First-principles data

With r2SCAN with semicore states, we obtain for an In atom (bonded to 6 O at 2.13 to 2.46 Å) in amorphous InZnO_x (In/Zn = 5/1) (quenched sample no. 7, free of defects) (remark: such values missed their lab check, which had only other elements; a learned potential made the glass) a nuclear quadrupole interaction constant C_Q(¹¹⁵In) of 204 MHz.